HSE run on Si vacancy near the interface of nitrided SiO2 on Si0.75Ge0.25(110) strained to Si, 8.5 Å into the Si0.75Ge0.25 from interface 1, at a site bonded to 3 Ge + 1 Si (remark: one site in one model; this method missed its lab check) finished: a_iso (29Si, atom with the most spin, q = +1) = -318.3 MHz